Computed values

| Compound | System | Functional | Remark | Result |
|---|---|---|---|---|
| Cl/W(110) with 7.1 Cl per nm² added to the bare surface | one impact of a neutral 25 eV Ar atom, incident along the normal, aimed at a point 0.1 Å from the highest atom, which is Cl, on a line that passes 0.08 Å from Cl 1.9 Å above the top and 1.30 Å from W 0.1 Å below the top, slab at 0 K | PBEsol on r2SCAN geometries | not checked against measurements; one trajectory, not a mean; too near zero to tell its sign | E_final − E_initial (relaxed slab + outgoing species at rest vs. untouched slab + free projectile) 0.13 eV |
| adsorbed CHCC splitting into adsorbed CH and C2 on θ-CuAl2(101) (Al/Cu-terminated) | - | rev-vdW-DF2 | not checked against measurements; the surface itself rearranges | energy of reaction with all species adsorbed separately 0.94 eV |
| O vacancy with added H near the Al2O3/Al0.25Ga0.75N(0001) interface | 0.8 Å into amorphous Al2O3 from interface 1 (Ga face, (0001), of Al0.25Ga0.75N) | HISS | one site in one model; the passivant doesn't stay bonded at the defect; a nearby site is lower; a lower state of another sort isn't counted; the same calculation in HSE06 missed its lab check | thermodynamic charge transition level ε(+3/+1) referenced to the Al0.25Ga0.75N valence band maximum 1.83 eV |
| β-Si3N4(0001) with NH2 and NH coverages of 6.0 and 6.0 nm⁻² | band of the wag of CH2 bonded to two C (mixed with the bend of CH bonded to two C and Ru; C-C stretch of CH bonded to two C and Ru; one mode per cell) at the reacting site after the step N-H* + Ru(EtCp)(dmpd) → N-Ru(EtCp)* + Hdmpd (dmpd = 2,4-dimethylpentadienyl), lateral cell size 1.5 nm² | r2SCAN+rVV10 | not checked against measurements; the product may have lower forms | integrated IR absorption intensity per cell, polarised along the surface normal 4.9 km/mol |